With the study of a defect in HSE06 (with r²SCAN+rVV10's lattice and size correction), we obtain for a vacancy on the selenium sublattice in Sc4Se3SCl4 in Cmm2, no. 35 a defect's donor level by HSE06, below the conduction-band bottom of 0.29 eV and a defect's deepest level by HSE06, from the nearer band edge of 0.65 eV. Calculations on Nb6AlBi in P4/mmm with DFT (r2SCAN) yield an energy of formation of -0.10 eV/atom.